Computed values

Nb₃FeB₇ [#63] by r²SCAN -> interband part of Im ε(ω) at a photon energy of 3 eV 13, interband part of Im ε(ω) at a photon energy of 5 eV 11
Ca7Bi3O2 [Cmmm] by r²SCAN+rVV10 -> interband part of Im ε(ω) at a photon energy of 0.5 eV 15, interband part of Im ε(ω) at a photon energy of 0.75 eV 11, interband part of Im ε(ω) at a photon energy of 1 eV 6.3, interband part of Im ε(ω) at a photon energy of 1.25 eV 2.2, interband part of Im ε(ω) at a photon energy of 1.5 eV 1.2, interband part of Im ε(ω) at a photon energy of 2 eV 3.7
La₂AgZn₃Sn₄ [#115] by r²SCAN -> interband part of Im ε(ω) at a photon energy of 3 eV 17, interband part of Im ε(ω) at a photon energy of 5 eV 6.8
NiAu₅In₄ [#12] by r²SCAN -> interband part of Im ε(ω) at a photon energy of 3 eV 11, interband part of Im ε(ω) at a photon energy of 5 eV 4.3